{"compound": "monoclinic HfO2(-111) fluorinated to 18.3 F atoms/nm²", "system": "surface Hf atom (bonded to 4 F and 4 O; 2.2 Å below the adsorbate-free surface's top heavy atom; one of 2 alike) beside intact adsorbed CoCp(CO)2, adsorption density 0.76 nm⁻²", "method": "r²SCAN ΔSCF on r²SCAN+rVV10 geometries", "remark": "its lab check passed, but had no case like this; the surface is metastable, as it has a lower form; a bond of the surface opens; less sure, as electrons probably drifted into a level that the hole pulls down; less sure for a transition metal in a compound", "Hf 4f7/2 BE shift from the substrate signal [eV]": 0.95, "final-state component of the Hf 4f7/2 CLS (referenced to the substrate line) [eV]": 0.35}